{"formula": "tetragonal Co2Cu5 (110) surface", "sg": "I4/mmm, #139", "case": "8.8 Å thick film", "xc": "vdW-DF-cx", "work function Φ [eV]": 4.40}
{"formula": "TaSnSSe3", "case": "Bi incorporated on the Se sublattice (BiSe) (next to 1 Sn and 2 Ta) in a sheet, doped with 4.17% bismuth", "xc": "HSE06 hybrid DFT", "remark": "doubtful", "work function Φ [eV]": 5.26}